Computed values

the reaction SiHN(C(CH3)(NCH3))(CH3)* → SiN(C(CH3)(NCH3))(CH3)* + H* on Ru(10-11) | optB88-vdW//rev-vdW-DF2 (remark: not checked against measurements) | reaction energy for separately adsorbed reactants and products: -0.45 eV
the gas-phase reaction Co(CO)3(NO) → Co(CO)2(NO) + CO | a collision-limit estimate on ωB97M-V//PBE0-D3(BJ) (remark: not checked against measurements; the functionals disagree widely; spin-contaminated) | common logarithm of an upper bound on the high-pressure-limit rate constant in s⁻¹ at 200 °C: 5.8 | common logarithm of an upper bound on the high-pressure-limit rate constant in s⁻¹ at 300 °C: 8.1 | common logarithm of an upper bound on the high-pressure-limit rate constant in s⁻¹ at 400 °C: 9.6
Ga(NMe2)3 adsorbed on hydroxylated wurtzite ZnO(0001), with 5.6 bridging OH per nm², coverage 0.92 per nm², intact | HSE06-D3//r2SCAN+rVV10 (remark: not checked against measurements; the slab has an unscreened polarization field; counts from the monomer, though the vapour can be largely dimers; a bond of the surface opens) | E_ads (negative for stable adsorption): -3.70 eV
(0001) surface of β-Si3N4 covered by 6.0 NH2 and 6.0 NH per nm², reaction N-SiH3* + H → N-SiH2* + H2 (hydrogen abstraction by a radical; following N-H* + SiH3(NiPr2) → N-SiH3* + HNiPr2; the grafted Si is bonded to one NH of the surface), surface cell area 1.50 nm² | ωB97M-V//r2SCAN+rVV10 (remark: not checked against measurements) | reaction energy with both reactants and products at infinite separation: -0.55 eV | E(adsorbed products) − E(separated reactants), before desorption: -0.60 eV | E_des of the gaseous product: 0.05 eV